Calculated properties

When an intermediate of the gas-phase ligand exchange Rh(hfac)(CO)2 + BH3 → RhH(CO)2 + BH2OC(CF3)(CHC(CF3)(O)) (singlet, with both the old and the new bonds; hfac: hexafluoroacetylacetonate) is calculated with ωB97X-D3(BJ), the distance between the Rh and O atoms whose bond is broken in the reaction is 2.10 Å, the Mayer bond order (MBO) of the Rh–O bond cleaved during the reaction is 0.21, the distance between the B and H atoms whose bond is broken in the reaction is 1.31 Å, the Mayer bond order (MBO) of the B–H bond cleaved during the reaction is 0.56, the r_Rh–H (bond formed during the reaction) is 1.75 Å and the bond order (Mayer) of the Rh–H bond formed on going from reactants to products is 0.40.
We ran ωB97X-D3(BJ) on the gas-phase protolysis Rh(hfac)(CO)2 + HCOOH → Rh(HCOO)(CO)2 + Hhfac (Hhfac: hexafluoroacetylacetone (enol), hfac: hexafluoroacetylacetonate) and found that its Rh-O bond length in the first product (bond formed by the reaction) is 2.11 Å, its first-product Mayer bond order for the newly created Rh–O bond is 0.84, its Hirshfeld atomic charge of rhodium in product 1 is 0.28 e, its distance between the newly bonded H and O atoms in the second product is 0.99 Å and its Mayer's bond order for the new hydrogen-oxygen bond in the second-listed product is 0.88.
When the transition state of the gas-phase silylation Rh(hfac)(CO)2 + SiHCl3 → Rh(SiCl3)(CO)2 + Hhfac (singlet path, step 2 of 2; Hhfac: hexafluoroacetylacetone (enol), hfac: hexafluoroacetylacetonate) is calculated with ωB97X-D3(BJ), the distance between the Rh and O atoms whose bond is broken in the reaction is 2.02 Å, the Mayer bond order (MBO) of the Rh–O bond cleaved during the reaction is 0.44, the distance between the H and Si atoms whose bond is broken in the reaction is 2.57 Å, the Mayer bond order (MBO) of the H–Si bond cleaved during the reaction is 0.05, the r_Rh–Si (bond formed during the reaction) is 2.30 Å and the bond order (Mayer) of the Rh–Si bond formed on going from reactants to products is 0.91.
We ran ωB97X-D3(BJ) on an intermediate of the gas-phase ligand exchange Rh(hfac)(CO)2 + AlCl3 → RhCl(CO)2 + Al(hfac)Cl2 (singlet, with both the old and the new bonds; hfac: hexafluoroacetylacetonate) and found that its distance between the Rh and O atoms whose bond is broken in the reaction is 2.09 Å, its Mayer bond order (MBO) of the Rh–O bond cleaved during the reaction is 0.18, its distance between the Al and Cl atoms whose bond is broken in the reaction is 2.22 Å, its Mayer bond order (MBO) of the Al–Cl bond cleaved during the reaction is 0.76, its r_Rh–Cl (bond formed during the reaction) is 2.41 Å and its bond order (Mayer) of the Rh–Cl bond formed on going from reactants to products is 0.48.
When the gas-phase reaction of (acac)Rh(cod) with SiHCl3 to form Rh(SiCl3)(cod) and enolic acetylacetone (Hacac: acetylacetone (enol), acac: acetylacetonate, cod: 1,5-cyclooctadiene) is calculated with ωB97X-D3(BJ), the distance between the Rh and O atoms of the reacting bond in the first reactant is 2.05 Å, the Mayer bond index for the Rh-O bond that reacts in the first reactant is 0.70, the Rh partial charge in the first reactant (Hirshfeld scheme) is 0.34 e, the length of the hydrogen–silicon bond that reacts in the second reactant is 1.47 Å and the H-Si Mayer BO (reacting bond, reactant 2) is 0.94.
We ran ωB97X-D3(BJ) on an intermediate of the gas-phase silylation Rh(hfac)(CO)2 + SiH2Cl2 → Rh(SiHCl2)(CO)2 + Hhfac (singlet, whose only reacting bonds are the old Rh-O and the new Rh-Si; Hhfac: hexafluoroacetylacetone (enol), hfac: hexafluoroacetylacetonate) and found that its distance between the Rh and O atoms whose bond is broken in the reaction is 2.06 Å, its Mayer bond order (MBO) of the Rh–O bond cleaved during the reaction is 0.68, its distance between the H and Si atoms whose bond is broken in the reaction is 2.46 Å, its Mayer bond order (MBO) of the H–Si bond cleaved during the reaction is 0.07, its r_Rh–Si (bond formed during the reaction) is 2.29 Å and its bond order (Mayer) of the Rh–Si bond formed on going from reactants to products is 0.94.